Calculated properties

At the ωB97M-V/SMD//B3LYP-D4 level, the intermediate in the aqueous cleavage of the Ge-Si bond of GeH2(SiH3)-SiH3 (a cluster model of SiGe) by water (6 further explicit waters, in pure water, direct path with no adduct; at this point: with the bond broken and a new group on the center) shows a net atomic charge of the germanium centre from intrinsic atomic orbitals of 0.63 e, an IAO partial charge of the leaving silicon atom of -0.25 e and a Wiberg bond index of the newly formed Ge–O bond of 0.71.